Q: What does PET-OMat-S (machine-learned potential) give for the (11-20) surface of Sr3Ni3Ga4 [R3m] (15.4 Å film)?
A: The γ_surf is 0.84 J/m².

Task: estimate the DFT (PBEsol) result for trigonal IrPt2(10-10) surface [P-3m1, trigonal] (16.7 Å film).
Answer: γ_surf 2.29 J/m²